Simulation summary

Calculations on a neutral H interstitial in RbC [Pnma] (32-atom cell, Rb-rich) with HSE06 yield a formation energy of 1.15 eV.

With r2SCAN, we obtain for an Ir_Zn center in zinc telluride (ZnTe) [P6_422] (sublattice concentration 1/12) (remark: doubtful) an energy of substitution of 2.27 eV.

Calculations on the (10-10) facet of Ta2NiAl3 [P6_3/mmc] (4.4 Å thick) with r2SCAN yield a specific surface energy of 2.39 J/m2.

Calculations on Zn3Se2Te [I-4m2] with r2SCAN yield a CBM effective mass of 0.12 m_e.

Calculations on Ti substituting for Hf (next to 2 S and 4 Se) in a sheet of Hf2Zr3S7Se3 (1 in 4) with HSE12s yield a calculated largest spacing between adjacent energy levels near the Fermi level of 1.472 eV and a calculated E_gap (HOMO-LUMO) of 1.472 eV.

With r2SCAN, we obtain for TaVO5 [P4/n] an a of 6.810 angstrom, a cell parameter along the c axis of 3.988 angstrom, a calculated density of 5.601 g/cm³, an average nearest-neighbor distance of 1.743 angstrom and a V–neighbour distance averaged over the 4 closest atoms of 1.710 angstrom.

With r2SCAN+rVV10, we obtain for Al2AsSb [Cm] an electronic density of states near the Fermi level (within about 0.4 eV) of 0.273 states/eV per atom.

With BEEF-vdW, we obtain for TiMn7In [Imm2] (remark: doubtful) a magnetization M of 0.40 Bohr magnetons per atom.